Computed values

HISS gives a near-interface O_i at the GaN(0001)/HfO2 interface (5.4 Å into the GaN from interface 2, the N face, (000-1), of GaN against HfO2, bonded to 4 Ga at charge +2, bonded to 2 Ga + 1 N at charge 0) (remark: one site in one model; shallow levels aren't counted; includes a wider rearrangement of the stack; the defect moves or rebonds away from this site) a stable charge with the Fermi level at the VBM of GaN of 2 e and a stable charge with the Fermi level at the CBM of GaN of 0.00 e. LAK with a full core hole on r2SCAN geometries gives an O atom (of a hydroxyl; neighbours In at 2.24 Å (which has 6 O), In at 2.40 Å (6 O), In at 2.47 Å (6 O); H at 0.977 Å; 0.98 Å from the defect) at interstitial H (charge +1; as a hydroxyl; nearest metals In at 2.4 Å, In at 2.6 Å, In at 2.6 Å, In at 2.8 Å and In at 2.9 Å) in non-crystalline In-Ga oxide of metal composition In:Ga = 3:1 (broadened by 1 eV, energy scale aligned to the experimental peak of ZnO) (remark: not checked against measurements; a learned potential made the glass) a peak cross-section of the O K-edge absorption (1st of 4 peaks) of 0.95 Mb, a peak cross-section of the O K-edge absorption (2nd of 4 peaks) of 1.07 Mb, a peak cross-section of the O K-edge absorption (3rd of 4 peaks) of 0.70 Mb and a peak cross-section of the O K-edge absorption (4th of 4 peaks) of 0.35 Mb. hybrid DFT (HSE06) predicts that Ta on Ti's site in rutile TiO2 (P42/mnm) (charge 0, spin 1/2, about C2v symmetry, nucleus: Ti with 6 O at 1.93 to 2.00 Å, 3.56 Å from the atom with the most spin, mean of 2 alike) (remark: the defect's images may have set the spin's place) has a net spin on the atom (in its Voronoi cell) of 0.016 electrons, a net s spin on the atom (in its PAW sphere) of 0.001 electrons, a net p spin on the atom (in its PAW sphere) of 0.001 electrons and a net d spin on the atom (in its PAW sphere) of 0.016 electrons. DFT (r2SCAN) gives an O atom (bonded to 3 In and 1 Zn; to 3 In without the defect; 3.63 Å from the defect) at an O vacancy with one H 3.7 Å away (charge +1; as H on metal; the missing O was bonded to 3 In and 1 Zn; the metals nearest to the vacant site are Zn at 1.6 Å, In at 2.1 Å, In at 2.6 Å, Zn at 3.0 Å and In at 3.0 Å) in amorphous In-Ga-Zn oxide (In:Ga:Zn = 5:1:3) (remark: such values missed their lab check; a learned potential made the glass) a quadrupole coupling C_Q of ¹⁷O of 3.39 MHz and a field-gradient asymmetry η of 0.69. DD-RSH-CAM gives interstitial Ta in Si2CN4 (Aea2) (remark: a lower state may be missing; a charge may not be stable; this method missed its lab check on levels) an emission width at 300 K (electron capture at charge 0) of 0.82 eV. DFT (r2SCAN) gives AlNi (Pm-3m, No. 221) (tensile axis [100], superimposed isotropic tension held at 2 GPa, remaining stresses relaxed, with the hydrostatically expanded crystal as the stress and strain reference) (remark: not checked against measurements; approximate; only a few wavevectors were tested) a true stress at the first instability (an elastic one) of 29.6 GPa and an engineering tensile strain at the first instability of 38.1 %. HISS predicts that substitutional C on the Si site near the SiO2/4H-SiC(11-20) interface (distance to interface 2 = 0.6 Å, in a-SiO2, nearest neighbors 1 × C, 3 × O) (remark: one site in one model; shallow levels aren't counted; involves a charge that breaks a bond of the interface's own; its depth differs with its charge) has a stable charge with the Fermi level at the VBM of 4H-SiC of 2 e and a stable charge with the Fermi level at the CBM of 4H-SiC of -2 e. r2SCAN+rVV10 gives 3-atom Mn cluster on clean Si(100), p(2×2) asymmetric-dimer reconstruction (best structure from the search, no reaction with the substrate) (remark: this method missed its lab check; an atom lies within the surface; the intact adatom is only metastable; the flat form isn't level) a binding energy per atom against isolated adatoms (positive if bound) of 0.14 eV. r2SCAN with HSE06 band edges predicts that Zn at an interstitial site in BN (F-43m, No. 216) (remark: a lower state may be missing; the guest may have taken a host atom's site; not converged with the cell's size; the host's gap may be too narrow) has a transition level above valence band (+2/0) of 2.71 eV, a transition level below conduction band (+2/0) of 3.08 eV, a transition level above valence band (0/-2) of 5.16 eV and a transition level below conduction band (0/-2) of 0.63 eV. PBE0-D3(BJ)/SMD//B3LYP-D4 predicts that the aqueous cleavage of the B-O bond of B(OH)F-OSi(OH)3 (a cluster model of borosilicate glass) by HO2⁻ (keeping its O-O bond) (microsolvated by 3 extra waters, 1 mol/L etchant, associative route, not the most favorable path found) (remark: this method missed its lab check) has a Gibbs energy barrier at 25 °C (largest rise from the reactants or any minimum reached first) of 84.2 kJ/mol. r2SCAN+rVV10 on rescaled rev-vdW-DF2 geometries predicts that one hafnium atom incorporated substitutionally on the silicon sublattice of TiSi2 (C54 phase) 2.8 Å below the Si/Ti-terminated (131) surface (a < b < c setting) (remark: the same calculation in rev-vdW-DF2 missed its lab check on pure metals) has a substitution energy (Hf taken from solid Hf, Si returned to solid Si) of 1.05 eV and a segregation energy (from the like site 4.6 Å deep, negative if this site is favored) of -0.20 eV. DFT (r2SCAN) gives N_i at the CoSi2(111)/Ti(0001) CSL interface (Si-terminated CoSi2) (one solute per 0.86 nm² of interface, lattice-matched at 7:12 surface cells with a 10.9° twist, mismatch strain of -2.2% and -2.2% taken up by Ti) (remark: not checked against measurements; an idealized interface, with no sites tried inside the Ti; the partner has distorted; it has slipped into the other material's first layer; the host has moments that may be an artifact; the interface was relaxed in a higher electronic state) a segregation energy from its most stable form, which pushes one Co off its site into an interstice, in bulk CoSi2 (negative if bound) (most stable site) of -5.45 eV. ωB97M-V/SMD//B3LYP-D4 gives SiH3-SiH3 + H2O in water, Si-Si bond cleavage (cluster model of silicon) (neat H₂O, associative path, 6 added explicit H₂O) (remark: this method missed its lab check) a gas-phase electronic part of the Gibbs energy barrier at 25 °C of 118.8 kJ/mol, a continuum solvation part of the Gibbs energy barrier at 25 °C of -46.1 kJ/mol, a zero-point part of the Gibbs energy barrier at 25 °C of 3.5 kJ/mol, a thermal enthalpy part of the Gibbs energy barrier at 25 °C of -2.6 kJ/mol and an entropic (-TΔS) part of the Gibbs energy barrier at 25 °C of 46.4 kJ/mol. DFT (r2SCAN) gives V_O-mediated S_O diffusion in hexagonal La2O3 (path: the lowest for long-range travel within one plane, charge +2) (remark: it may have changed its form; not checked against measurements) a migration barrier at +2% biaxial strain in the (001) plane of 1.510 eV. rev-vdW-DF2//r2SCAN+rVV10 predicts that the reaction O(surface) + Cl2(g) → 2 Cl(surface) + 1/2 O2(g) on surface obtained from clean α-MoO3(010) by exchanging 0.8 O/nm² for 2 Cl apiece (1.29 nm² supercell) (remark: not checked against measurements; a rebuilt layer, which a real surface needn't reach; the slab may be too thin) has a mean reaction energy (from zero up to this coverage) of 1.30 eV. HSE06 ΔSCF on r2SCAN+rVV10 geometries gives a surface Zn atom (bonded to 3 O, and to C of the adsorbate; 1.1 Å below the adsorbate-free surface's top heavy atom) beside intact adsorbed C2H4 on hydroxylated wurtzite ZnO(0001), with 5.6 bridging OH per nm² (coverage 0.92 per nm²) (remark: the slab has an unscreened polarization field; the slab's own field lowers the top's lines by roughly 0.2 eV against the substrate's; its calibration, in a metal, may not carry over; a bond of the surface opens) a core-level Zn 2p3/2 binding energy (from the vacuum level of the adsorbate-free surface, calibrated to one measured line) of 1023.64 eV. harmonic transition-state theory on rev-vdW-DF2 predicts that the reaction Rh(cod)(Cp)* → Rh(cod)* + (Cp)* on Rh(111) precovered with 7.6 CO per nm² (1.57 nm² cell, cod: 1,5-cyclooctadiene) (remark: this method missed its lab check on clean surfaces' barriers; the path may rise further; only an estimate, as no saddle converged; may be too fast, as any rise to the separated fragments isn't counted) has a log10 of the forward rate constant in s⁻¹ (200 °C) of 8.0, a log10 of the forward rate constant in s⁻¹ (300 °C) of 8.7 and a log10 of the forward rate constant in s⁻¹ (400 °C) of 9.3. HISS gives Al-site Si in theta-Al2O3 (Al site type: 4 × O at mean 1.77 Å, spin polarization 0 μB at q = +1 and 1 μB at q = 0) (remark: one charge is never the lowest (negative U); such barriers missed their lab check, and real ones can be far lower) a classical capture barrier from the configuration-coordinate curves (hole capture at charge 0) of 2.17 eV. B3LYP-D4/C-PCM predicts that the first transition state in the aqueous oxidation of the Si-H bond of Si(OSiH3)2(SiH3)-H (a cluster model of silicon's native oxide) by H2O2 with F⁻ (3 further explicit waters, etchant at 1 mol/L, its parts already together, multistep oxidation; at this point: Si-O forms and H transfer) has a Si-H distance (bond to the leaving group) of 1.478 Å, a magnitude of the imaginary frequency of 92 cm-1, a Si-O distance (forming bond) of 2.168 Å and an angle between the forming bond and the bond to the leaving group of 80 degrees. LDA on r2SCAN+rVV10 geometries gives a free-standing HfO2 slab (parent phase: tetragonal P42/nmc, orientation: (112), cation layers: 8) (Miller indices referred to a 3.6 × 3.6 × 5.2 Å cell, 2 H2O adsorbed per 36 Å² surface cell on each side) (remark: not checked against measurements; it may have no barrier to the lower form; only metastable) an energy relative to the bulk monoclinic (P21/c) phase and free H2O at 0 K of 127.8 meV per cation. PBEsol on r2SCAN+rVV10 geometries gives a short-circuited Pt(111)/Hf0.5Zr0.5O2(111)/Pt(111) capacitor with the film in the ferroelectric Pca2_1 phase (6 cation planes thick, ordered alloy, fcc Pt strained to fit the film, abrupt single-domain model, polarization counted from cubic fluorite, with La in place of all the outermost cations and 1/2 O removed for each outermost cation at its top interface) (remark: not checked against measurements; an electrode reconstructed) a difference between the polarities in the two interfaces' mean electron barrier (polarized up minus down) of -0.13 eV and an energy difference between the polarities (polarized up minus down) of 0.00 J/m². r2SCAN on r2SCAN+rVV10 geometries gives an N atom (in H3N2; bonded to H and N, and to 2 Pt of the surface) of the adsorbed product of the step N2H4 → NHNH2* + H* (N2H4 dissociates at a bond to H) on bare (111)-oriented platinum surface (adsorption density 0.94 nm⁻²) (remark: the program warned about the relaxation's electronic state; the product may have lower forms) a Bader charge of N (ground state) of -0.65 e, a Bader charge of N (with the core hole, counting its charge) of -0.79 e and an adsorbate's gain of Bader electrons with the core hole (which overstates the charge transfer) of 0.75. RPBE gives an ordered alloy formed by replacing 1 out of every 8 N atoms with O in AlN (P6_3mc, No. 186) (wurtzite, uncharged Al8N7O cell with P1 symmetry, tension along [0001] under otherwise stress-free conditions) (remark: may be of another magnetic state; the cell distorts with no load, and only one orientation of that was followed; a metastable form, as the cell has a lower one with no load) a true tensile stress (at 1% tensile strain) of 2.88 GPa, a true tensile stress (at 2.5% tensile strain) of 7.28 GPa, a true tensile stress (at 5% tensile strain) of 14.4 GPa, a true tensile stress (at 6.2% tensile strain) of 17.8 GPa, a true tensile stress (at 7.5% tensile strain) of 20.8 GPa and a true tensile stress (at 8.8% tensile strain) of 23.5 GPa. RPBE on r2SCAN+rVV10 geometries predicts that a shorted capacitor of polar (Pca21) Hf0.5Zr0.5O2 (001) between Ti-ended TiN(111) electrodes (8 cation planes thick, ordered alloy, rock-salt TiN strained to fit the film, abrupt single-domain model, polarization counted from cubic fluorite, with W in place of the metal of the electrode's first plane at its top interface, polarized toward the top interface) (remark: the same calculation in HSE06 missed its lab check) has an electron barrier (interface that the polarization points away from) of 0.84 eV, an electron barrier (interface that the polarization points toward) of 1.44 eV, a hole barrier (interface that the polarization points away from) of 3.32 eV and a hole barrier (interface that the polarization points toward) of 2.72 eV. DFT (r2SCAN) predicts that a Ga atom (neighbours O at 1.77, 1.82 and 1.92 Å; nearest metal In at 2.65 Å; 3.15 Å from the defect) with the most spin in its sphere at an O vacancy holding one H (charge 0; as H on metal; the missing O was bonded to 1 In and 2 Zn; nearest metals Zn at 1.7 Å, Zn at 2.0 Å, In at 2.3 Å, Zn at 3.0 Å and Zn at 3.1 Å) in amorphous In-Ga-Zn-O (In:Ga:Zn = 1:1:2) (remark: not checked against measurements; a learned potential made the glass; this method's Ga and In couplings were 30 to 70% too small in two measured radicals; the isotropic part lacks core polarization; this form is never the stable one in HSE06) has an isotropic ⁶⁹Ga hyperfine coupling of 1196 MHz, a principal ⁶⁹Ga hyperfine value (smallest in size) of 1125 MHz, a principal ⁶⁹Ga hyperfine value (middle in size) of 1131 MHz and a principal ⁶⁹Ga hyperfine value (largest in size) of 1332 MHz. harmonic transition-state theory on RPBE//rev-vdW-DF2 gives adsorbed CH2CCHNH → adsorbed CH2CCHN + adsorbed H on θ-CuAl2(101) with Al/Cu termination (remark: the surface itself rearranges) a log10 of the backward rate constant in s⁻¹ (300 °C, per site at unit coverages) of 1.8. harmonic transition-state theory on RPBE//rev-vdW-DF2 gives the reaction Ni(CH3CH(CH2)CH3)Cl* → Ni(CH3C(CH2)CH3)Cl* + H* on Al-terminated Ni2Al3(10-11) (remark: the barrier may be too low, as DFT didn't follow the whole path) a log10 of the forward rate constant in s⁻¹ (200 °C) of 9.2, a log10 of the forward rate constant in s⁻¹ (300 °C) of 9.9, a log10 of the forward rate constant in s⁻¹ (400 °C) of 10.3 and a log10 of the backward rate constant in s⁻¹ (300 °C, per site at unit coverages) of 8.0. LAK on r2SCAN geometries predicts that an O atom (bonded to 3 In; 3.15 Å from the defect) at an O vacancy (charge +2; the missing O was bonded to 4 In; nearest metals In at 2.2 Å, In at 2.5 Å, In at 2.5 Å, In at 2.6 Å and In at 3.1 Å) in amorphous In-Ga-Zn-O (In:Ga:Zn = 4:1:1) (remark: such values missed their lab check; a learned potential made the glass) has a quadrupole coupling C_Q of ¹⁷O of 4.01 MHz. HSE06 (partly with r2SCAN force constants) + T-matrix and Boltzmann transport gives Cr at an interstitial site in zincblende GeSi (ordered model, q = +1, spin moment 5 μB, without phonon-carrier scattering) (remark: the same calculation in r2SCAN missed its lab check on dopants that give free carriers; leaves out scattering by the defect's spin or reorientation; the real, disordered material conducts heat much less well) a lattice thermal conductivity at 300 K (1e17 defects/cm³) of 133 W/(m K), a lattice thermal conductivity at 300 K (1e18 defects/cm³) of 130 W/(m K), a lattice thermal conductivity at 300 K (1e19 defects/cm³) of 114 W/(m K), a lattice thermal conductivity at 300 K (1e20 defects/cm³) of 65.8 W/(m K) and a lattice thermal conductivity at 300 K (1e21 defects/cm³) of 26.7 W/(m K). DFT (r2SCAN) predicts that an O atom (bonded to 2 In and 2 Zn; 3.29 Å from the defect) at an O vacancy (charge 0; the missing O was bonded to 1 In and 3 Zn; nearest metals In at 2.1 Å, Zn at 2.2 Å, Zn at 2.5 Å, Zn at 2.7 Å and Zn at 3.1 Å) in non-crystalline In-Zn oxide of metal composition In:Zn = 1:5 (remark: such values missed their lab check; a learned potential made the glass; it may ionize in a larger cell) has a quadrupole coupling C_Q of ¹⁷O of 3.40 MHz and a field-gradient asymmetry η of 0.43. TASK on r2SCAN geometries predicts that tantalum-doped In2O3 (Ia-3) containing 4.8×10²⁰ cm⁻³ of substitutional Ta_In (1.56% of that sublattice) (neutral dopant in a periodic supercell, site coordinated by 6 O, undoped r2SCAN lattice parameters, site symmetry 2, without SOC) (remark: not checked against measurements; another form is close in energy, and other methods may prefer it) has a band velocity relative to the undoped band's (corrected for the array's band folding, at the Fermi surface) of 0.99, a spectral weight kept by the unfolded band (at the Fermi surface) of 98 %, a share of the band on Ta (at the Fermi surface) of 0.5 % and a share of the band on the replaced atom before doping (at the Fermi surface) of 0.9 %. LAK on r2SCAN geometries gives a Zn atom (bonded to 4 O; to 5 O without the defect; 2.16 Å from the defect) at an O vacancy (charge 0; the missing O was bonded to 1 Ga and 3 Zn; nearest metals Zn at 1.5 Å, Ga at 1.7 Å, Zn at 2.2 Å, Zn at 2.2 Å and Zn at 3.3 Å) in non-crystalline Ga-Zn oxide of metal composition Ga:Zn = 1:2 (remark: such values missed their lab check; a learned potential made the glass) a quadrupole coupling C_Q of ⁶⁷Zn of 24.7 MHz.